Within ωB97M-V/C-PCM//B3LYP-D4, Si–H bond cleavage in SiH(SiH$_{3}$)(OH)-H (Si cluster model) by H2O in aqueous solution (3 further explicit waters, in pure water, associative path) (remark: this method missed its lab check; in ωB97M-V/SMD it lies below a neighboring minimum, so is no barrier from that side) is found to have a Gibbs energy of the first transition state relative to the separated reactants (Si-O forms and 2 H transfers, 25 °C) of 98.1 kJ/mol. Within LAK on r²SCAN geometries, an O atom (bonded to 1 In, 1 Ga and 1 Zn; 3.36 Å from the defect) at an O vacancy with one H 4.3 Å away (charge +1; as H on metal; the missing O was bonded to 3 Ga and 1 Zn; the metals nearest to the vacant site are Ga at 2.1 Å, Zn at 2.2 Å, Ga at 2.4 Å, Ga at 2.5 Å and Ga at 3.1 Å) in low-density a-InGaZnO$_{4}$ (ρ = 5.53 g/cm³) (remark: such values missed their lab check; a learned potential made the glass; the structure isn't a minimum in HSE06) is found to have a quadrupole coupling C_Q of ¹⁷O of 3.63 MHz. Within DD-PBE0 on HSE06 geometries, Hf on Al's site next to O on N's site in wurtzite AlN [P63mc] (charge +1, spin 1/2, about C1 symmetry, nucleus: Hf with 3 N at 1.99 to 2.10 Å and 1 O at 2.13 Å, part of the defect and with the most spin) is found to have a net spin on the atom (in its Voronoi cell) of 0.344 electrons. polar o-Hf$_{0.5}$Zr$_{0.5}$O$_{2}$ with 6.25% of the cations replaced by Sn ((111) film at +2% biaxial strain, one quasi-random Hf15Zr15Sn2O64 cell, single domain, axis 1 the long one and 3 along the polarization as counted from fluorite) was studied in LDA (remark: not checked against measurements), where its piezoelectric constant e33 equals -1.92 C/m², its piezoelectric constant e31 equals -2.63 C/m², its piezoelectric constant e32 equals -1.95 C/m², its piezoelectric constant e15 equals -0.41 C/m² and its piezoelectric constant e24 equals 0.64 C/m². the aqueous conversion of [Zr(C3H6NO3)(OH)3(H2O)2] (capped octahedral, singlet, ligand bound by 1 amine N and 1 carboxyl O, protonated at alcohol O) to [Zr(C3H6NO3)(OH)3(H2O)] (octahedral, singlet, ligand bound by 1 amine N and 1 carboxyl O, protonated at alcohol O) (balanced by liquid water; ligand, in any protonation state: L-serinate) was studied in ωB97M-V/SMD//B3LYP-D4 with 12 explicit outer waters and a learned potential's vibrations (remark: not checked against measurements; unsure by about 10 kJ/mol), where its standard Gibbs energy change at 25 °C equals 6.0 kJ/mol. Within r²SCAN with a full core hole, an O atom (of a hydroxyl; neighbours Ga at 1.93 Å (which has 4 O), Ga at 2.17 Å (5 O); H at 0.971 Å; 0.97 Å from the defect) at interstitial H (charge +1; as a hydroxyl; nearest metals Ga at 2.4 Å, Ga at 2.7 Å, Ga at 2.7 Å, Ga at 3.4 Å and In at 3.5 Å) in amorphous phase of In-Ga-Zn-O with 2:3:1 cation stoichiometry (1 eV broadening, energy scale calibrated to ZnO's measured peak) (remark: such values missed their lab check; a learned potential made the glass) is found to have an onset of the O K-edge absorption (where the cross-section reaches 0.25 Mb) of 534.17 eV, a centroid of the O K-edge absorption (over 528 to 548 eV) of 539.22 eV, a peak energy of the O K-edge absorption (1st of 2 peaks) of 536.4 eV and a peak energy of the O K-edge absorption (2nd of 2 peaks) of 539.6 eV. Substitutional Zr on the Hf site neighboring substitutional Ti on the Hf site (Zr$_{Hf}$–Ti$_{Hf}$) in monoclinic hafnium oxide [P2$_{1}$/c, no. 14] (charge -1, spin 1/2, about C1 symmetry, nucleus: Hf with 7 O at 2.05 to 2.25 Å, 3.41 Å from the atom with the most spin) was studied in PBEsol on HSE06 geometries, where its net spin on the atom (in its Voronoi cell) equals 0.005 electrons. the reaction Ti(N(CH3)2)3(Cp)* → Ti(N(CH3)2)3* + (Cp)* on Si-terminated C54-TiSi2(111) precovered with 17.6 Ti per nm² (1.82 nm² cell) was studied in RPBE//rev-vdW-DF2 (remark: the program warned about an electronic state), where its energy of the transition state relative to the gas-phase reactant equals -0.95 eV. An O atom (in C4H10AlO; bonded to C and Al; accepting an H bond from O) of the adsorbed product of the step O-H* + AlMe2(OiPr) → O-AlMe(OiPr)* + CH4 on amorphous Ta$_{2}$O$_{5}$ bearing 4.7 OH groups per square nanometer (coverage 0.79 per nm²) was studied in HSE06 ΔSCF on r²SCAN+rVV10 geometries (remark: its lab check passed, but had no case like this; one small patch, and a learned potential made the glass; the surface is metastable, as it has a lower form; the product may have lower forms), where its core-level O 1s binding energy (from the vacuum level of the adsorbate-free surface, calibrated to one measured line) equals 535.65 eV and its core-level O 1s binding-energy shift (relative to the substrate's own line) equals 0.33 eV. An In atom (bonded to 5 O; 3.19 Å from the defect) at an O vacancy holding two H (charge +2; as one H on metal and a hydroxyl; the missing O was bonded to 2 In and 2 Zn; nearest metals Zn at 2.2 Å, In at 2.2 Å, Zn at 2.3 Å, In at 2.6 Å and In at 2.9 Å) in amorphous oxide of In and Zn in the atomic ratio 2:1 was studied in r2SCAN (remark: such values missed their lab check, which had only other elements; a learned potential made the glass; includes a lasting rearrangement of the glass), where its quadrupole coupling C_Q of ¹¹⁵In equals 224 MHz and its field-gradient asymmetry η equals 0.75. Within ωB97M-V/C-PCM//B3LYP-D4, the aqueous cleavage of the Sn-O bond of Sn(OH)3-OIn(OH)2(H2O) (a cluster model of an oxide of In, Ga, Zn or Sn, such as IGZO or ITO) by water (3 further explicit waters, in pure water, hydrolysis) (remark: this method missed its lab check; the metal has fewer neighbors than in many solids, so may react far more easily than its film; the metal may hold too few waters; ωB97M-V's barriers on metals are below measured ones; forms with a further bridge, which can be much lower, were left out) is found to have a Gibbs energy barrier at 25 °C (largest rise from the reactants or any minimum reached first) of 41.7 kJ/mol and a log10 of the Eyring rate per bond in s⁻¹ (25 °C, in pure water) of 5.5. Within LAK on r²SCAN geometries, an O atom (bonded to 1 In, 1 Ga and 1 Zn; 3.34 Å from the defect) at an O vacancy (charge 0; the missing O was bonded to 2 In, 1 Ga and 1 Zn; nearest metals Ga at 1.6 Å, In at 1.9 Å, Zn at 2.3 Å, In at 2.7 Å and Ga at 3.0 Å) in amorphous phase of In-Ga-Zn-O with 1:1:2 cation stoichiometry (remark: such values missed their lab check; a learned potential made the glass; includes a lasting rearrangement of the glass) is found to have a quadrupole coupling C_Q of ¹⁷O of 5.19 MHz. An In atom (with a share of the trapped electrons; neighbours O at 2.18, 2.18, 2.18 and 2.31 Å; nearest metal In at 2.84 Å; 3.67 Å from the defect) at an O vacancy holding one H (charge -1; as H on metal; the missing O was bonded to 1 In, 1 Ga and 1 Zn; nearest metals Zn at 1.9 Å, Ga at 1.9 Å, In at 2.2 Å, Ga at 3.2 Å and In at 3.7 Å) in amorphous phase of In-Ga-Zn-O with 3:2:1 cation stoichiometry was studied in r2SCAN (remark: not checked against measurements; a learned potential made the glass; metals trap two of the electrons, and in HSE06 such forms are almost never as stable as charge +1; without the cell's charged background, about 0.2 eV higher per unit of positive charge; with the core hole its sign may differ), where its initial-state In 1s binding-energy shift (relative to its element's mean in the defect-free film) equals 0.47 eV and its initial-state In 1s binding-energy shift (relative to the same atom without the defect) equals 0.43 eV. Within harmonic transition-state theory on r²SCAN+rVV10//rev-vdW-DF2, MoO$_{2}$Cl$_{2}$* dissociation into MoOCl$_{2}$* and O* on Si-terminated Mo$_{3}$Si(110) with 14.8 preadsorbed H atoms per nm² (1.35 nm² cell) (remark: the same calculation in rev-vdW-DF2 missed its lab check on clean surfaces' barriers; the layer rearranges into a higher form than its reference, and a lower one may exist; an adsorbed state may be short-lived; a lower path, on which other bonds change too, may exist; may be too fast, as any rise to the separated fragments isn't counted) is found to have a log10 of the forward rate constant in s⁻¹ (200 °C) of 2.8, a log10 of the forward rate constant in s⁻¹ (300 °C) of 4.7 and a log10 of the forward rate constant in s⁻¹ (400 °C) of 5.9. the gas-phase dissociative electron attachment e⁻ + GaMe3(py) → GaMe2(py)⁻ + CH3 (py: pyridine) was studied in B2GP-PLYP-D3(BJ)//ωB97X-D3(BJ) (remark: not checked against measurements; a ground state's spin is unsure), where its thermochemical threshold energy at 0 K equals 2.72 eV. The reaction CH3* + H* → CH4(g) (recombinative desorption) at two bonded surface atoms (In-CH3 and Sb-H) on otherwise bare InSb(110) (1.80 nm² cell) was studied in ωB97M-V//r²SCAN+rVV10 (remark: r2SCAN+rVV10 missed its lab check on barriers), where its activation barrier equals 1.64 eV and its reverse barrier (from the adsorbed products) equals 2.43 eV. A Zn atom (bonded to 4 O; 3.76 Å from the defect) at an O vacancy (charge +2; the missing O was bonded to 1 Ga and 3 Zn; nearest metals Zn at 2.0 Å, Zn at 2.1 Å, Zn at 2.1 Å, Ga at 2.5 Å and Zn at 3.2 Å) in amorphous phase of In-Ga-Zn-O with 1:3:6 cation stoichiometry was studied in r2SCAN (remark: not checked against measurements; a learned potential made the glass; without the cell's charged background, about 0.2 eV higher per unit of positive charge; with the core hole its sign may differ), where its initial-state Zn 1s binding-energy shift (relative to its element's mean in the defect-free film) equals 0.23 eV and its initial-state Zn 1s binding-energy shift (relative to the same atom without the defect) equals 0.30 eV. Within HISS, near-interface S_C in SiO$_{2}$/4H-SiC (polar faces) (1.2 Å into the 4H-SiC from interface 1, the Si face, (0001), of 4H-SiC against SiO2, at a site bonded to 4 Si) (remark: one site in one model; a metastable level in HSE06; the same calculation in HSE06 missed its lab check) is found to have a transition level above valence band of 4H-SiC (+2/+1) of 2.95 eV and a transition level above valence band of 4H-SiC (+1/0) of 3.00 eV. a near-interface O vacancy with incorporated H in the Al$_{2}$O$_{3}$/Ge(001) stack (0.4 Å into the amorphous Al2O3 from interface 1, the upper (001) face of Ge against Al2O3) was studied in HSE06 (remark: one site in one model), where its net spin moment (charge state +1) equals 0.00 μB, its length of the H atom's shortest bond, to Ge (charge state +1) equals 1.522 Å and its intrinsic atomic orbital (IAO) charge of the H atom (charge state +1) equals -0.07 e. Sn randomly substituted for Mo in molybdenum [Im-3m, no. 229] (12.0 per 100 lattice sites, atoms at rest, averaged over directions) was studied in PBEsol + Kubo-Greenwood, where its residual resistivity equals 98.7 μΩ cm and its residual resistivity per defect concentration equals 8.2 μΩ cm per % of sites. He bound to the C vacancy in titanium carbide [Fm-3m, no. 225] (He next to 6 Ti and 12 C) was studied in r2SCAN, where its shortest He-Ti distance equals 2.35 Å, its shortest He-C distance equals 3.04 Å and its distance of He from the nearest ideal C site (a vacated one) equals 0.00 Å. Within r2SCAN, interstitially incorporated Ru in amorphous TeO$_{2}$ (charge -1, mean over cells' lowest sites) (remark: this method missed its lab check; a learned potential made the glass) is found to have a distance from Ru to its nearest atom of 2.00 Å. Within r2SCAN, substitutional Cl on the C site neighboring C on the Si site (Cl$_{C}$–C$_{Si}$) in 4H-silicon carbide (on the hexagonal site of C and the quasi-cubic site of Si, net spin 0 μB at charge +1 and 1 μB at charge 0) (remark: depends on the cell's size; from an extrapolated curve; such barriers missed their lab check, and real ones can be far lower) is found to have a classical capture barrier from the configuration-coordinate curves (electron capture at charge +1) of 0.01 eV, a Marcus capture barrier (electron capture at charge +1) of 0.01 eV and a Marcus capture barrier (hole capture at charge 0) of 0.92 eV. Within PBEsol on HSE06 geometries, Fe on Ga's site next to interstitial N in wurtzite GaN [P63mc] (charge +2, spin 2, about C1 symmetry, nucleus: Ga with 4 N at 1.93 to 1.96 Å, 3.2 Å from the atom with the most spin, mean of 2 alike) (remark: may be spin-contaminated; the isotropic part lacks core polarization) is found to have an isotropic ⁶⁹Ga hyperfine coupling a of 11.7 MHz and an axial ⁶⁹Ga hyperfine coupling b (A∥ = a + 2b) of 1.78 MHz.